We ran r2SCAN+U on Ba2Co(BO3)2 (C2/m) and found that its bulk modulus is 70 GPa.
When Ta3WSe8 (Cm) is calculated with r2SCAN+rVV10, the bulk modulus is 49 GPa.
We ran r2SCAN on Ca2LaZn2Ga2 (R-3m) and found that its bulk modulus is 30 GPa.
We ran r2SCAN on MgTiCu4Zn2 (P4/mmm) and found that its bulk modulus is 118 GPa.
We ran r2SCAN on Y2O2Se (P-3m1) and found that its bulk modulus is 118 GPa.
We ran r2SCAN on Zn5TeSe4 (I-4m2) and found that its bulk modulus is 62 GPa.
We ran r2SCAN+rVV10 on AgSn3Se6 (R3) and found that its bulk modulus is 50 GPa.
We ran r2SCAN on Nb2Co2AlSb (I-42d) and found that its bulk modulus is 173 GPa.
When Ti2S3 (P-31c) is calculated with r2SCAN, the bulk modulus is 85 GPa.
When α-AuSe (C2/m) is calculated with r2SCAN+rVV10, the bulk modulus is 38 GPa.
When MgCu5Ga7 (Imm2) is calculated with r2SCAN, the bulk modulus is 101 GPa.
We ran r2SCAN+rVV10 on TlGaTe2 (I4/mcm) and found that its bulk modulus is 29 GPa.
When Sr2YGaCr2O7 (Ima2) is calculated with r2SCAN+U, the bulk modulus is 111 GPa.
We ran r2SCAN on Sr2CuPdO4 (P4/mmm) and found that its bulk modulus is 124 GPa.
We ran r2SCAN on Sc3AsO7 (C2221) and found that its bulk modulus is 188 GPa.
We ran r2SCAN on LaRhGe2 (Cmcm) and found that its bulk modulus is 107 GPa.
We ran r2SCAN on Mg2Ag5 (C2/c) and found that its bulk modulus is 84 GPa.
We ran r2SCAN on YAg3 (Pmmn) and found that its bulk modulus is 85 GPa.
We ran r2SCAN on Mg6GaGe2 (Immm) and found that its bulk modulus is 52 GPa.
We ran r2SCAN on Sc8CoAl3 (P63mc) and found that its bulk modulus is 72 GPa.
When Sc2V3Si4 (P21/c) is calculated with r2SCAN, the bulk modulus is 139 GPa.
When K3AgS2 (R-3c) is calculated with r2SCAN+rVV10, the bulk modulus is 23 GPa.
When Cs2GeBr2Cl4 (I4/mmm) is calculated with r2SCAN+rVV10, the bulk modulus is 16 GPa.
When Hf4NbN5 (I4/m) is calculated with r2SCAN, the bulk modulus is 287 GPa.